Computed values

According to r2SCAN+rVV10, the reaction H2S(g) → SH* + H* (dissociative adsorption; SH goes to the Al atom and H to the Sb atom) at two bonded surface atoms (bare Al and bare Sb) on clean AlSb (110) (1.61 nm² slab cell) has a d(S–Al) at the TS (bond formed) of 2.31 Å, a d(H–Sb) at the TS (bond formed) of 1.97 Å, a d(S–H) at the TS (bond cleaved) of 1.85 Å and a lower bound on the imaginary vibrational wavenumber of the transition state of 583 cm^-1.